Computed values

With HSE06 ΔSCF on r2SCAN geometries, we obtain for an In atom (neighbours O at 2.10, 2.11, 2.18, 2.20 and 2.20 Å; nearest metal Zn at 3.28 Å) in a-InGaZnO4 (quenched structure 1, no defects) (remark: not checked against measurements; a learned potential made the glass) a core-level In 3d binding-energy shift (relative to its element's mean in the defect-free film) of 0.53 eV.